Computed values

We ran DFT (LDA) on TaPt2 (space group I4/mmm, tetragonal) and found that its near-Fermi-level density of states (DOS, window half-width ≈ 0.2 eV) is 0.420 states/eV per atom and its ⟨v_F⟩ is 5.094 10⁵ m/s. When TiRe2Mo (space group Fm-3m, cubic) is calculated with BEEF-vdW, the near-Fermi-level density of states (DOS, window half-width ≈ 0.2 eV) is 0.387 states/eV per atom and the ⟨v_F⟩ is 4.026 10⁵ m/s. We ran DFT-r2SCAN on CdAgBi (space group P6_3mc, hexagonal) and found that its near-Fermi-level density of states (DOS, window half-width ≈ 0.2 eV) is 0.356 states/eV per atom, its G_H is 5.66 GPa, its aggregate Young's modulus Y (VRH) is 16.45 GPa, its elastic stiffness c11 is 69.09 GPa, its elastic stiffness c12 is 66.19 GPa and its elastic stiffness c13 is 43.87 GPa. We ran DFT-PBEsol on Ta2PtAl3 (space group R-3m, rhombohedral) and found that its near-Fermi-level density of states (DOS, window half-width ≈ 0.2 eV) is 0.436 states/eV per atom, its G_H is 122.5 GPa, its aggregate Young's modulus Y (VRH) is 302.9 GPa, its elastic stiffness c11 is 336.1 GPa, its elastic stiffness c12 is 97.42 GPa and its elastic stiffness c13 is 117.3 GPa.